When H interstitial in amorphous In-Si-Zn-O (In:Si:Zn = 3:1:2) (charge -1, as a hydroxyl whose O is bonded to In at 2.12 Å, In at 2.13 Å, with the next O 2.3 Å from H) is calculated with r2SCAN (remark: a learned potential made the glass; this method's wavenumbers just missed their lab check), the ν_O-H (harmonic) is 3713 cm⁻¹, the O-H bond length is 0.968 angstrom and the Bader atomic charge of H is 0.57 e.